DFT results

1. reaction cyclo[CH(SiH)CHCHCHCH]* → cyclo[CH(Si)CHCHCHCH]* + H* on Ni/Si-terminated NiSi(010) (axes b < a < c): RPBE//rev-vdW-DF2 activation energy (E_a) relative to the adsorbed reactant state 0.64 eV
2. dissociation step H2* → 2H* on the silicon-terminated (011) surface of IrSi (indexed with b < a < c): rev-vdW-DF2 (remark: this method missed its lab check; the saddle is mainly another motion than the bond's breaking) activation energy (E_a) relative to the adsorbed reactant state 0.42 eV, energy of the activated complex relative to the reactant in the gas phase 0.36 eV
3. N2H4* → NH2NH* + H* on Cp-precovered Ru(0001) (1.9 Cp/nm²), supercell area of 1.59 nm²: RPBE//rev-vdW-DF2 activation energy (E_a) relative to the adsorbed reactant state 0.74 eV, reverse barrier referenced to the products adsorbed separately 1.51 eV
4. C2H5_ad → CH3CH_ad + H_ad on TiSi2(021) (C49 phase, Si termination, axes b > c > a): r2SCAN+rVV10//rev-vdW-DF2 (remark: the same calculation in rev-vdW-DF2 missed its lab check) activation energy (E_a) relative to the adsorbed reactant state 1.03 eV
5. the reaction CH3C(O)CHC(CH2)O* → CH3C(CH)O* + CH2CO* on Si-terminated MnP-type RhSi(011) (axes b < a < c): optB88-vdW//rev-vdW-DF2 (remark: the same calculation in rev-vdW-DF2 missed its lab check) activation energy (E_a) relative to the adsorbed reactant state 1.35 eV
6. the reaction Mo((CH3)3CN)2(N(CH3)2)(NH)* → Mo((CH3)3CN)2(N(CH3)2)* + NH* on Mo/N-terminated β-Mo2N(001): optB88-vdW//rev-vdW-DF2 (remark: the same calculation in rev-vdW-DF2 missed its lab check; the program warned about an electronic state) activation energy (E_a) relative to the adsorbed reactant state 1.06 eV
7. breakdown of Mo(CH2CHCH2)(CO) already adsorbed on molybdenum (111) into Mo(CO)* and CH2CHCH2*: r2SCAN+rVV10//rev-vdW-DF2 (remark: the same calculation in rev-vdW-DF2 missed its lab check; the saddle has no imaginary mode on a rigid slab; DFT didn't follow the whole path) activation energy (E_a) relative to the adsorbed reactant state 0.66 eV
8. the reaction Al(CH3CH(CH3)O)* → Al* + CH3CH(CH3)O* on Al-terminated Al3Ti(110): optB88-vdW//rev-vdW-DF2 (remark: the same calculation in rev-vdW-DF2 missed its lab check) activation energy (E_a) relative to the adsorbed reactant state 0.52 eV